Calculated properties

compound; case; theory; remark; ¹⁷O quadrupole coupling C_Q (eQV_zz/h) [MHz]
InGaZnO4 (amorphous, quench rate = 270 K/ps); "O atom (bonded to 2 In and 2 Ga; 3.95 Å from the defect) at interstitial H (charge -1; as H on metal; nearest metals Ga at 1.5 Å, Zn at 2.5 Å, In at 2.6 Å, Zn at 2.9 Å and In at 3.3 Å)"; HSE06 on r²SCAN geometries; "such values missed their lab check; a learned potential made the glass; usually not the lowest form at this charge"; 4.99